DFT results

Formula	Symmetry	System	Method	Remark	Result
reaction Mo(PhEt)2* → Mo(cyclo[C(CHCH3)CHCHCHCHCH])(PhEt)* + H* on Mo(110) precovered with 9.1 H per nm²	-	1.75 nm² cell, PhEt: ethylbenzene	optB88-vdW//rev-vdW-DF2	the same calculation in rev-vdW-DF2 missed its lab check on clean surfaces' barriers; any barrier to entering the layer is left out	energy of the transition state relative to the gas-phase reactant -1.45 eV
amorphous InGaZnO4 (cooled at 270 K/ps)	-	O atom (bonded to 2 In, 1 Ga and 1 Zn; 3.50 Å from the defect) at interstitial H (charge -1; as a hydroxyl; nearest metals Zn at 2.2 Å, Zn at 2.3 Å, In at 2.5 Å, In at 2.6 Å and In at 2.7 Å)	r2SCAN	such values missed their lab check; a learned potential made the glass; metals trap two of the electrons, and in HSE06 such forms are almost never as stable as charge +1; includes a lasting rearrangement of the glass	quadrupole coupling C_Q of ¹⁷O 3.68 MHz; field-gradient asymmetry η 0.40
aqueous cleavage of the Si-Si bond of SiH3-SiH3 (a cluster model of silicon) by HO2⁻ (keeping its O-O bond)	-	3 further explicit waters, etchant at 1 mol/L, associative path	DLPNO-CCSD(T)/CBS//B3LYP-D4 plus ωB97M-V/SMD solvation	this method missed its lab check; the change with temperature is unreliable	log10 of the Eyring rate per bond in s⁻¹ (80 °C, 1 mol/L of etchant) 1.5
disordered RuO2 layer on Ru(0001), with 3.8 OH per nm² (a model of ruthenium's native oxide)	-	reaction O-[C3H9Si]* + Hf(NMe2)4 → O-Hf(NMe2)3* + [C3H9Si]NMe2 (Hf(NMe2)4 = tetrakis(dimethylamido)hafnium) at a full inhibitor layer of (dimethylamino)trimethylsilane (bound by SiMe3(NMe2) + H* → SiC3H9* + C2H7N; 2.5 per nm²), less one molecule per cell,, 1.57 nm² cell	rev-vdW-DF2//r2SCAN+rVV10	not checked against measurements; its electronic state is in doubt; one patch of a glass that a learned potential made; other bonds change too	reaction energy (from the separated reactants to the separated products) -0.77 eV
0.25 ML O(fcc)/Ir(111)-(2×2)	-	surface Ir atom (bonded to 9 Ir, and to Cl of the adsorbate; 1.2 Å below the adsorbate-free surface's top heavy atom; one of 3 alike) beside reacted SiCl4 (split into Cl3Si (on Ir and O) and Cl (on Ir)), coverage 0.98 per nm²	r2SCAN ΔSCF on r2SCAN+rVV10 geometries	its lab check passed, but had no case like this; other products may be lower	core-level Ir 4f7/2 binding energy (from the Fermi level, calibrated to one measured line) 60.39 eV; core-level Ir 4f7/2 binding-energy shift (relative to the substrate's own line) -0.42 eV; initial-state part of the Ir 4f7/2 shift (relative to the substrate's own line) -0.43 eV; final-state (screening) part of the Ir 4f7/2 shift (relative to the substrate's own line) 0.01 eV
gas-phase dissociative ionization e⁻ + Rh(hfac)(C2H4) → Rh(hfac)⁺ + C2H4 + 2 e⁻	-	hfac: hexafluoroacetylacetonato	r2SCAN-D4//ωB97X-D3(BJ)	not checked against measurements	thermochemical threshold energy at 0 K 9.93 eV
CoSi₂	Fm3̄m	unsupported 3.07-nm-thick nanosheet with (111) faces, made, 30 atomic layers, both faces Si-terminated and cut 0.77 Å above the next Co layer, 300 K, current along [10-1]	PBEsol on rescaled r2SCAN geometries	not checked against measurements	ballistic conductance per width (Fermi level shifted by -0.2 eV) 31.3 G₀/nm; ballistic conductance per width (Fermi level shifted by -0.1 eV) 30.5 G₀/nm; ballistic conductance per width (Fermi level shifted by +0.1 eV) 28.3 G₀/nm; ballistic conductance per width (Fermi level shifted by +0.2 eV) 26.0 G₀/nm
Ge(100)-(2×1) with one OH and one H coadsorbed on each dimer in a non-alternating arrangement along the row	-	Hf atom (in Cl3Hf; bonded to 3 Cl, and to 2 O of the surface) of the adsorbed product of the step O-H* + HfCl4 → O-HfCl3* + HCl, coverage 0.78 per nm²	r2SCAN ΔSCF on r2SCAN+rVV10 geometries	not checked against measurements; the product may have lower forms; less sure, as electrons probably drifted into a level that the hole pulls down; less sure for a transition metal in a compound	core-level Hf 4f7/2 binding-energy shift (relative to Hf bonded to 4 Cl in gaseous HfCl4) -2.87 eV; final-state (screening) part of the Hf 4f7/2 shift (relative to Hf bonded to 4 Cl in gaseous HfCl4) -1.54 eV
gaseous Ag(nacnac)	-	nacnac: N,N'-dimethyl-2,4-pentanediiminato	PBE0-D3(BJ)	-	Ag-N distance (centre to ligand) 2.121 Å; intrinsic atomic orbital charge on the central Ag 0.65 e; Bader charge on the central Ag 0.54 e
TiO₂ (anatase, 8 f.u. cell, 3 Hf in place of Ti)	-	one quasi-random cell, stress-free, space group P2, the ideal anatase cell's axes a ≤ b	PBEsol	the same calculation in r2SCAN+rVV10 missed its lab check; the cell is polar, so this may be a frozen ferroelectric's response	soft-mode frequency along a 30 cm-1; soft-mode frequency along b 30 cm-1; soft-mode frequency along c 30 cm-1; soft-mode share of the ionic permittivity along a 0.51; soft-mode share of the ionic permittivity along b 0.51; soft-mode share of the ionic permittivity along c 0.17
Al(C2H5)2(EtCp) adsorbed on Al/Ni-terminated NiAl(110)	-	-	RPBE//rev-vdW-DF2	the same calculation in rev-vdW-DF2 missed its lab check; a bond is so stretched that an adsorbate may be little more than its pieces; some starts fell apart, so it may be short-lived	adsorption energy (negative if bound) 0.59 eV; formation energy (against Al(s), CH4(g) and H2(g)) 11.83 eV
Nb₃AsTe₃	P6₃/m	r2SCAN structure	PBEsol + Boltzmann transport with a constant mean free path	the same calculation in r2SCAN missed its lab check; so anisotropic that a polycrystal's value can lie far from the mean	apparent carrier density from the size of the mean Hall coefficient at 295 K 0.359 ×10²² cm⁻³; Hall mobility at 295 K per nm of mean free path 3.62 cm²/(V s)
gaseous Co(Me-amd)2	-	10 Pa in 100 Pa of N2, Me-amd: N,N'-dimethylacetamidinate	unimolecular rate theory on ωB97M-V//PBE0-D3(BJ)	this method missed its lab check on main-group rates; a ground state's spin is unsure	log10 of an upper bound on the total one-step unimolecular decomposition rate in s⁻¹ (100 °C) -16.8; log10 of an upper bound on the total one-step unimolecular decomposition rate in s⁻¹ (200 °C) -9.0; log10 of an upper bound on the total one-step unimolecular decomposition rate in s⁻¹ (300 °C) -3.9; log10 of an upper bound on the total one-step unimolecular decomposition rate in s⁻¹ (400 °C) -0.4; temperature at which an upper bound on the total one-step unimolecular decomposition rate reaches 0.01 s⁻¹ 350 °C
wurtzite InN	P63mc	Ga on In's site, neutral, 1e20 defects/cm³, averaged over directions	HSE06 (partly with r2SCAN force constants) + T-matrix and Boltzmann transport	the same calculation in r2SCAN missed its lab check	reduction of the lattice thermal conductivity at 300 K 36 %; added thermal resistivity at 300 K 4.3 m K/kW
wurtzite ZnO	P6₃mc	As substitutional on Zn, charge +1, no free-carrier scattering, 1e20 defects/cm³	PBEsol (partly with r2SCAN force constants) + T-matrix and Boltzmann transport	the same calculation in r2SCAN missed its lab check on dopants that give free carriers; the defect's scattering is probably a little low; rough, as an atom is too loosely held to be harmonic; rough, as it relaxed to another structure than r2SCAN's; that move may be an artifact of one k-point	mean phonon-defect scattering rate (1.5 THz) 84 ns⁻¹; mean phonon-defect scattering rate (2 THz) 48 ns⁻¹; mean phonon-defect scattering rate (3 THz) 55 ns⁻¹; mean phonon-defect scattering rate (4 THz) 51 ns⁻¹
reaction Ru(acac)* → Ru* + acac* on Al-terminated RuAl(100)	-	acac: acetylacetonate	harmonic transition-state theory on optB88-vdW//rev-vdW-DF2	the same calculation in rev-vdW-DF2 missed its lab check on barriers; no saddle, and the path may rise further	log10 of the forward rate constant in s⁻¹ (200 °C) 9.4; log10 of the forward rate constant in s⁻¹ (300 °C) 10.0; log10 of the forward rate constant in s⁻¹ (400 °C) 10.4
rock salt Al0.67Sc0.33N with Ti on 18.8% of the cation sites and compensating vacancies on 6.25% of the cation sites	-	stress-free, one quasi-random Al20Sc16Ti9N48 cell	r2SCAN+rVV10	not checked against measurements	lattice constant a 4.256 Å
clean Co(0001)	-	surface Co atom (bonded to 9 Co, and to C of the adsorbate; level with the adsorbate-free surface's top heavy atom) beside reacted thiophene (rearranged), coverage 1.19 per nm²	PBEsol ΔSCF on r2SCAN+rVV10 geometries	its lab check passed, but had no case like this; its calibration, in a metal, may not carry over; other products may be lower; about the mean of a spin-split line	core-level Co 2p3/2 binding energy (from the Fermi level, calibrated to one measured line) 778.31 eV
the aqueous equilibrium C2HO4⁻ ⇌ C2O4²⁻ + H⁺	-	ligand, in any protonation state: oxalate	ωB97M-V/SMD//B3LYP-D4 with 12 explicit outer waters plus a DLPNO-CCSD(T) correction found without them	the method's mean absolute error on like measurements is 1.0 log units	pKa at 25 °C 5.2
O-precovered Ru(0001) (0.25 ML, hcp sites, 2×2)	-	surface Ru atom (bonded to H, O and 9 Ru; 1.1 Å below the adsorbate-free surface's top heavy atom; one of 2 alike) beside reacted B2H6 (split into B2H5 (on Ru) and H (on Ru)), coverage 0.99 per nm²	PBEsol ΔSCF on r2SCAN+rVV10 geometries	its lab check passed, but had no case like this; other products may be lower	core-level Ru 3d5/2 binding energy (from the Fermi level, calibrated to one measured line) 280.06 eV; core-level Ru 3d5/2 binding-energy shift (relative to the substrate's own line) 0.07 eV
isolated slab with 5 metal-atom layers built from bulk non-polar Pbcn HfO₂ in the (011) orientation	-	indexed on a 4.9 × 5.7 × 5.2 Å cell, bare	r2SCAN+rVV10	not checked against measurements; it may have no barrier to the lower form; only metastable	surface energy (mean of both faces) 2.15 J/m²; energy relative to the bulk monoclinic (P21/c) phase 1133.8 meV per cation; energy above the lowest structure found for this film 26 meV per cation; magnitude of the difference between its faces' vacuum levels 0.01 eV
clean (0001) surface of ruthenium in comparison with amorphous Ta₂O₅ bearing 4.7 OH per square nanometer	-	initial uptake of bis(ethylcyclopentadienyl)ruthenium with no inhibitor, precursor at 10 Pa	transition-state theory on optB88-vdW//r2SCAN+rVV10 (no better than guessing on published processes)	r2SCAN+rVV10 missed its lab check on sticking probabilities; first steps on ideal surfaces, not a film's selectivity; one patch of a glass that a learned potential made; the limits are for a further step that takes 1 s or no time; the slab has a lower form; this approach missed its lab check on selectivity; uptake on Ru(0001) may be too high	lower limit of log10 of the uptake rate on Ru(0001) over that on Ta2O5 (150 °C) 0.0; lower limit of log10 of the uptake rate on Ru(0001) over that on Ta2O5 (250 °C) 0.0; upper limit of log10 of the uptake rate on Ru(0001) over that on Ta2O5 (150 °C) 6.9; upper limit of log10 of the uptake rate on Ru(0001) over that on Ta2O5 (250 °C) 5.8
reaction of MoO₂I₂ with CH₃OH to form MoO₂(CH₃O)I and HI in the gas phase	-	-	PW6B95-D3(BJ)//ωB97X-D3(BJ)	the same calculation in ωB97M-V missed its lab check on activation energies	activation enthalpy at 298 K (from separated reactants, singlet path) 44.2 kJ/mol
gas-phase reaction Ir(acac)(CO)2 → Ir(CO)2 + acac	-	acac: acetylacetonate	rev-vdW-DF2//PBE0-D3(BJ)	not checked against measurements; spin-orbit coupling is treated only roughly	reaction enthalpy at 298 K 447.6 kJ/mol